Calculated properties

Calculations on monoclinic Cu₂SiS₃ ((001) biaxial strain, ε = +3%) with PET-OMat-S+D3(BJ) (machine-learned potential) yield a strain energy per atom of 15.48 meV atom⁻¹ and a mean biaxial stress (tension positive) of 4.743 GPa.

Calculations on α-CO (P2₁3) (-2.4% [001] uniaxial strain) with r2SCAN+D3(BJ) (remark: doubtful: the cell may not be fully relaxed) yield a strain energy per atom of 0.446 meV atom⁻¹.

Calculations on Pb2ZrSnO6 (Pm) (+1.5% biaxial strain in the (001) plane) with SevenNet-l3i5 (machine-learned potential) yield a strain energy per atom of 4.068 meV atom⁻¹ and a mean biaxial stress (tension positive) of 2.883 GPa.

With PBEsol, we obtain for Cd5HgS3TeSe2 (Cm) (-2.4% biaxial strain in the (001) plane, other dimensions held) (remark: doubtful: two programs disagree under PBEsol) a strain energy per atom of 13.23 meV atom⁻¹.

Calculations on SrScAg₂Ga₂ (P3̄m1) (+2.25% strain along the [0001] axis, no transverse cell relaxation) with SevenNet-0 (machine-learned potential) yield a strain energy per atom of 1.948 meV atom⁻¹ and an axial stress under uniaxial loading (tensile positive) of 1.174 GPa.

Calculations on La₂Ni₂In (P4/mbm) ((100) biaxial strain, ε = +1.2%) with MACE-MPA-0 (machine-learned potential) yield a strain energy per atom of 0.713 meV atom⁻¹ and a mean biaxial stress (tension positive) of 0.579 GPa.

Calculations on NiGe₂ (Cmce) ((010) biaxial strain, ε = +2%) with MACE-MPA-0 (machine-learned potential) yield a strain energy per atom of 6.771 meV atom⁻¹ and a mean biaxial stress (tension positive) of 3.407 GPa.

With PET-MAD-S 1.6 (machine-learned potential), we obtain for Mg₂GeO₄ (I4̄2d) ((001) biaxial strain, ε = -3%) a strain energy per atom of 7.914 meV atom⁻¹ and a mean biaxial stress (tension positive) of -3.245 GPa.

With r2SCAN, we obtain for ramsdellite TiO₂ (Pnma) (-2.4% [001] uniaxial strain) (remark: doubtful: the cell may not be fully relaxed) a strain energy per atom of 1.708 meV atom⁻¹ and an axial stress under uniaxial loading (tensile positive) of -1.494 GPa.

With MACE-MPA-0 (machine-learned potential), we obtain for V2Ru3Ir3 (R-3m) (+5.4% shear strain between [0001] and [11-20]) a strain energy per atom of 20.84 meV atom⁻¹ and a shearing stress (τ) of 8.662 GPa.

With PET-MAD-S 1.6 (machine-learned potential), we obtain for LiCuZnHfS4 (P222) (-2% uniaxial strain along [010]) a strain energy per atom of 0.847 meV atom⁻¹ and an axial stress under uniaxial loading (tensile positive) of -0.655 GPa.

With PBEsol, we obtain for LaSO (Cmce) (-3.6% biaxial strain in the (010) plane) a strain energy per atom of 27.93 meV atom⁻¹ and a mean biaxial stress (tension positive) of -6.725 GPa.

With PET-OMat-S (machine-learned potential), we obtain for HfFe₅ (F4̄3m) ((001) biaxial strain, ε = +1%) a strain energy per atom of 1.898 meV atom⁻¹ and a mean biaxial stress (tension positive) of 2.335 GPa.

Calculations on Si (Ia3̄) (+3% strain along the [110] axis, no transverse cell relaxation) with GFN1-xTB (tight binding) yield a strain energy per atom of 6.507 meV atom⁻¹ and an axial stress under uniaxial loading (tensile positive) of 3.259 GPa.

Calculations on Te2I (C2/m) (+4.5% shear strain between [001] and [010]) with r2SCAN+D3(BJ) yield a strain energy per atom of 3.126 meV atom⁻¹ and a shearing stress (τ) of 0.566 GPa.

With rVV10, we obtain for C7H6FN3O4S2 (P1) (+1.2% biaxial strain in the (001) plane) a strain energy per atom of 0.073 meV atom⁻¹ and a mean biaxial stress (tension positive) of 0.265 GPa.